Calculated properties

CHCHC adsorbed on Co/Si-terminated CoSi(100) precovered with 16.2 Si per nm², 1.17 nm² cell by rev-vdW-DF2 (remark: the surface itself rearranges; the layer rearranges into a lower form than its reference; the layer is metastable) -> net Bader charge of the adsorbate -2.54 e, ΔΦ_ads -0.02 eV, largest harmonic frequency of the adsorbed species 3016 cm⁻¹
gaseous FeF2(CO)4, name: tetracarbonyldifluoroiron by PBE0-D3(BJ)//ωB97X-D3(BJ) (remark: not checked against measurements; a ground state's spin is unsure) -> vertical IE 9.34 eV, first adiabatic ionization energy 8.41 eV, vertical electron affinity 1.11 eV, adiabatic EA with rearrangement of the anion 2.57 eV
gas-phase dissociative electron attachment e⁻ + Al(C5Me5)Me2 → AlMe2⁻ + C5Me5 by B2GP-PLYP-D3(BJ)//ωB97X-D3(BJ) (remark: not checked against measurements) -> 0 K thermochemical limit for the reaction 2.48 eV
CHC adlayer on Si-terminated C54-TiSi₂(111), surface cell area 1.36 nm² by RPBE//rev-vdW-DF2 (remark: not checked against measurements; the surface itself rearranges) -> adsorbate formation energy averaged over the layer, 4.4 nm⁻², with chemical potentials set by CH₄(g) and H₂(g) 3.69 eV, adsorbate formation energy averaged over the layer, 5.9 nm⁻², with chemical potentials set by CH₄(g) and H₂(g) 3.66 eV, adsorbate formation energy averaged over the layer, 7.3 nm⁻², with chemical potentials set by CH₄(g) and H₂(g) 3.76 eV, adsorbate formation energy averaged over the layer, 8.8 nm⁻², with chemical potentials set by CH₄(g) and H₂(g) 3.87 eV, adsorbate formation energy averaged over the layer, 11.7 nm⁻², with chemical potentials set by CH₄(g) and H₂(g) 4.01 eV
bare (110) face of RuAl, surface Ru atom (bonded to 6 Al and 4 Ru, and to I of the adsorbate; 0.1 Å above the adsorbate-free surface's top heavy atom; one of 5 alike) beside reacted SiI4 (split into ISi (on Ru) and 3 × I (on Ru)), θ = 1.00 nm⁻² by r²SCAN+rVV10 (remark: other products may be lower) -> shortest Ru-Al bond distance 2.53 Å, distance from Ru to its farthest bonded Al neighbor 2.62 Å, d_min(Ru–Ru) 2.87 Å, longest Ru–Ru bond length 3.07 Å, ruthenium–iodine bond distance to the adsorbate 2.69 Å
the (401)[010] symmetric tilt grain boundary in rutile SnO2 by GGA-PBEsol (remark: from thin grains and few k-points, so it can be tenths of an eV off; the two grains' band edges are offset, which narrows the gap; a lower structure may exist) -> calculated band-gap energy 0.38 eV
W2N [I41/amd], randomly placed O atoms on N sites, 12.0 per 100 lattice sites, or 36% of the N sites by r²SCAN on PBEsol geometries -> approximate relative contribution of tungsten to the PDOS at EF 95 %, approximate relative contribution of nitrogen to the PDOS at EF 3 %, approximate relative contribution of oxygen to the PDOS at EF 2 %
gas-phase reaction SnH3I → SnH3 + I by PBE0-D3(BJ) -> r(Sn-I), leaving ligand, reactant geometry 2.686 Å, total Wiberg-Mayer bond order to the leaving ligand 0.95, relaxed bond force constant k_relaxed for the bond that dissociates 155 N/m, Bader charge of the leaving ligand in the reactant -0.44 e, vertical electronic dissociation energy (unrelaxed fragments) 306 kJ mol⁻¹
hydrogenated a-C containing 36 atom % H (C₉₆H₅₄ supercell), one NH3 molecule, passing through the 26-membered carbon ring at one cell's bottleneck, centered 1.48 Å from the nearest atom of the glass before gas insertion, closest approach N to H 1.78 Å by PBE0-D3(BJ) on r²SCAN+rVV10 geometries (remark: not checked against measurements; the glass is a bond-switching model; for the intact gas, which may also react with the glass) -> energy barrier for permeation from the gas phase to the highest saddle point on the most favourable path through the glass 2.27 eV, percolation barrier for diffusion through the glass, measured from the deepest site 2.68 eV
T-phase (P42/nmc) ZrO₂ (100) film with 8 layers of metal ions and vacuum on both sides, hkl in the 3.6 × 3.6 × 5.2 Å cell setting, O → 2 F substitution at a coverage of 1 per 37 Å² on each surface by one-shot HSE06 on r²SCAN+rVV10 orbitals and geometries (remark: not checked against measurements; it may have no barrier to the lower form; rough, as the bare film leaves this phase; only metastable) -> oxygen-to-fluorine substitution energy of the bare film per O replaced by 2 F (reactant HF, byproduct H₂O, negative if favorable) -2.159 eV
boron nitride [F4̄3m], [110] tensile deformation with full transverse and shear relaxation by r²SCAN -> elastic strain energy per atom under a tensile strain of 1% 1.6 meV atom⁻¹, elastic strain energy per atom under a tensile strain of 2.5% 9.9 meV atom⁻¹, elastic strain energy per atom under a tensile strain of 5% 37.6 meV atom⁻¹, elastic strain energy per atom under a tensile strain of 7.5% 79.6 meV atom⁻¹, elastic strain energy per atom under a tensile strain of 10% 133.1 meV atom⁻¹, elastic strain energy per atom under a tensile strain of 12.5% 195.4 meV atom⁻¹
Rh [Fm-3m], S on Rh's site at the 1/2⟨110⟩ 60° dislocation, Burgers vector 1/2⟨110⟩, line along ⟨110⟩, glide plane (111), one defect per 8.0 Å of line by GGA-PBEsol (remark: the same calculation in r2SCAN missed its lab check in other metals) -> dislocation binding energy Eb (Eb > 0 means attraction) 0.88 eV
silicon [Fd3̄m], Hf substituting for Si at the (111) coherent twin boundary, defect charge of 0 by r²SCAN (VASP) (remark: not checked against measurements; a lower structure may be missing) -> ΔE_seg (site adjacent to the fault plane, nearest position, negative = segregation favored) -0.047 eV, ΔE_seg (most favorable site near the fault, negative = segregation favored) -0.431 eV, change in fault energy per 1% of sites, estimated for a dilute random solid solution -9.7 mJ/m²
InGaZnO₄ (amorphous), In atom (bonded to 6 O at 2.07 to 2.35 Å), non-defective cell, melt-quench realization 7 by r²SCAN (remark: such values missed their lab check, which had only other elements; a learned potential made the glass) -> C_Q (e²qQ/h) of ¹¹⁵In -270 MHz, η (EFG) 0.66
4H-silicon carbide, Oᵢ-Oᵢ complex, 4H polytype, charge 0, on the C site with 4 Si at 1.88 to 1.90 Å, atom: C with 2 O at 1.40 to 1.42 Å and 2 Si at 1.85 Å, 1.4 Å from the defect by r²SCAN -> ground-state Bader charge of C -0.28 e, change in C Bader charge relative to the perfect crystal 2.45 e
amorphous oxide of In and Ga in the atomic ratio 1:5, Ga atom (neighbours O at 1.78, 1.84 and 1.87 Å; nearest metal In at 2.67 Å; 2.27 Å from the defect) at an O vacancy holding one H (charge 0; as H on metal; the missing O was bonded to 1 In and 2 Ga; nearest metals In at 1.9 Å, Ga at 2.0 Å, Ga at 2.3 Å, Ga at 3.2 Å and Ga at 3.6 Å) by HSE06 on r²SCAN geometries (remark: a learned potential made the glass; this form is never the stable one in HSE06) -> s-projected atomic spin population (PAW sphere) 0.060 electrons, l = 1 projected spin population in the atom's PAW augmentation sphere 0.093 electrons, local d spin magnetization in the PAW sphere 0.014 electrons
the gas-phase dissociative ionization e⁻ + ZnEt2(OH2) → ZnEt2 + H2O⁺ + 2 e⁻ by PBE0-D3(BJ)//ωB97X-D3(BJ) (remark: not checked against measurements) -> 0 K thermochemical limit for the reaction 12.60 eV
gas-phase reaction BMe2(NiPr2) → BMe2(NHiPr) + propene by PBE0-D3(BJ) -> absolute value of the TS imaginary frequency 2273 cm⁻¹, breaking C-H bond length in the transition state 1.373 Å, breaking N-C bond length in the transition state 2.074 Å, transition-state N-H bond length (bond being formed) 1.390 Å
rutile-structured TiO₂ with 1 magnesium substituted for titanium and 1 missing oxygen atom per 8 formula units, lowest-energy configuration found, (001) film under -2% biaxial strain, space group Cm, ideal rutile axes with a ≤ b by PBEsol on r²SCAN+rVV10 geometries (remark: not checked against measurements) -> avg. Mg Born effective charge (BEC, aa component) 2.38 e, mean Born charge of magnesium in the b direction 2.38 e, Born effective charge along c averaged over all Mg ions 2.36 e, avg. Ti Born effective charge (BEC, aa component) 5.67 e, mean Born charge of titanium in the b direction 5.67 e, Born effective charge along c averaged over all Ti ions 6.41 e
gallium(III) arsenide, C_Ga defect, charge state -1, free-carrier scattering neglected, defect concentration 1 × 10²⁰ cm⁻³ by r²SCAN + T-matrix and Boltzmann transport (remark: this method missed its lab check on dopants that give free carriers; the defect's scattering is probably a little low) -> mean defect scattering rate of 0.5 THz phonons 0.14 ns⁻¹, mean defect scattering rate of 1 THz phonons 3.0 ns⁻¹, mean defect scattering rate of 1.5 THz phonons 26 ns⁻¹, mean defect scattering rate of 2 THz phonons 63 ns⁻¹, mean defect scattering rate of 3 THz phonons 45 ns⁻¹, mean defect scattering rate of 4 THz phonons 68 ns⁻¹
(111) face of bare copper, ordered monolayer of the phosphonic acid C18H39O3P (R-PO(OH)2 → RPO3* + H2, R = octadecyl), 4.55 × 10¹⁴ molecules/cm², 1 per cell by optB88-vdW on rev-vdW-DF2 geometries (remark: this kind of calculation missed its lab check; such changes were mostly too negative; noisy by about 0.05 eV) -> overlayer-induced change in work function ΔW -1.07 eV
gas-phase dissociation AlMe(OMe)2⁺ → Al(OMe)2 + CH3⁺ by ωB97M-V//ωB97X-D3(BJ) (remark: not checked against measurements) -> dissociation energy D_0 3.97 eV
bare ruthenium(0001), reaction Ru(EtCp)2 → C14H17Ru* + H* (by C-H scission; Ru(EtCp)2 = bis(ethylcyclopentadienyl)ruthenium) at a full inhibitor layer of 1,3-dimethylimidazol-2-ylidene (bound by IMe → C5H7N2* + ½ H2; 3.8 per nm²), 1.57 nm² supercell by r²SCAN+rVV10 (remark: not checked against measurements; a higher saddle may lie on the way) -> TS energy relative to separated reactants 2.22 eV, activation energy Ea referenced to the adsorbed state 2.96 eV, ΔETS = ETS(with inhibitor) − ETS(without inhibitor), best site on each surface 4.51 eV
the gas-phase dissociative ionization e⁻ + ZnMe(OMe) → Zn(OMe) + CH3⁺ + 2 e⁻ by CCSD(T)//ωB97X-D3(BJ) (remark: not checked against measurements) -> 0 K thermochemical limit for the reaction 13.12 eV
oxygen interstitial in an amorphous HfO₂ capacitor stack with TaN(001) electrodes and 4.8 additional O atoms per nm², 9.7 Å from the outer electrode plane, interface 1, amorphous HfO₂ region, 8.0×10¹³ per cm² by HSE (remark: one site in one model; includes a wider rearrangement of the stack; a lone defect's would differ; only one void was searched; not checked against measurements) -> defect formation energy for electrons exchanged with the electrode Fermi level, with respect to O₂ molecules -3.41 eV
Y-doped wurtzite Al₀.₆₇Sc₀.₃₃N with Y on 12.5% of cation sites, stress-free, Al₂₆Sc₁₆Y₆N₄₈ SQS supercell, one configuration by r²SCAN+rVV10 -> ε⊥^S (static, E ⊥ c) 10.40, static k value along c at fixed strain 15.14
gaseous AuO, name: gold monoxide by binary-encounter-Bethe (BEB) theory on Hartree-Fock orbitals with an ωB97M-V threshold (remark: not checked against measurements; Hartree-Fock's electronic state may differ from DFT's) -> 70 eV total electron ionisation (EI) cross-section 7.03 Å², 100 eV total electron ionisation (EI) cross-section 7.08 Å², 200 eV total electron ionisation (EI) cross-section 6.02 Å², 500 eV total electron ionisation (EI) cross-section 3.76 Å², 1000 eV total electron ionisation (EI) cross-section 2.34 Å²
GaN (wurtzite), Sr content 12.5% and Sn content 12.5% of cation sites, stress-free, Ga₃₆Sr₆Sn₆N₄₈ SQS supercell, one configuration by r²SCAN+rVV10 -> effective number of nearest neighbors of N 3.6, average first-shell bond length of N 1.979 Å
gaseous RuO2(OH), name: hydroxodioxoruthenium by r²SCAN-D4//ωB97X-D3(BJ) -> relative electronic energy of the quartet state (doublet = 0) 0.40 eV
α-PbO₂ phase of TiO₂ with 2 bismuth in place of titanium and 1 oxygen vacancy per 16 formula units, lowest-energy config. found, stress σ = 0 by r²SCAN+rVV10 (remark: this method missed its lab check; the rutile cell can't hold a distortion that may lower it; the α-PbO2-type cell is partly reconstructed; these methods wrongly put other TiO2 phases below rutile; the α-PbO2-type cell's phonons weren't tested) -> ΔE vs. rutile -83.7 meV per formula unit
Ag [Fm-3m], W on Ag's site at the top of the slip by 1/6[11-2] on (111) by PBEsol on r²SCAN geometries (remark: not checked against measurements; this method finds another magnetic state) -> ΔE_seg (site adjacent to the fault plane, nearest position, negative = segregation favored) 0.120 eV, ΔE_seg (most favorable site near the fault, negative = segregation favored) 0.007 eV
gas-phase dissociative ionization e⁻ + FeCpCl(CO) → FeCl(CO) + Cp⁺ + 2 e⁻ by ωB97M-V//ωB97X-D3(BJ) (remark: not checked against measurements; a ground state's spin is unsure) -> 0 K thermochemical limit for the reaction 10.90 eV